DFT results

DFT (PBEsol) gives monoclinic CrNbO₆Sr₂ in C2/m, no. 12 (pressurized to 6 GPa) (remark: not the ground state) a volume per atom of 11.6 A^3/atom.